DFT results

K2Li2PbO4 (C2/m) by MACE-MPA-0 (machine-learned potential) (remark: without LO-TO splitting) => highest optical phonon frequency at Γ 553 cm-1
Pb$_{3}$SnSeTe$_{3}$ (P4/mmm) by r²SCAN (remark: without LO-TO splitting) => highest optical phonon frequency at Γ 118 cm-1
RbHS (Cmcm), -2% biaxial strain in the (001) plane by r²SCAN (remark: without LO-TO splitting) => highest optical phonon frequency at Γ 2632 cm-1
Ti$_{3}$Mo$_{3}$PtAl (R3) by PET-MAD-S 1.6 (machine-learned potential) (remark: without LO-TO splitting) => highest optical phonon frequency at Γ 329 cm-1